Computed values

* one HF molecule on free-standing graphene with a six-atom hole (one ring): rev-vdW-DF2 on r2SCAN+rVV10 geometries (remark: r2SCAN+rVV10 missed its lab check on the few such cases measured; one such state, which may not be the lowest) energy relative to the free gas (dissociated and chemisorbed) -4.21 eV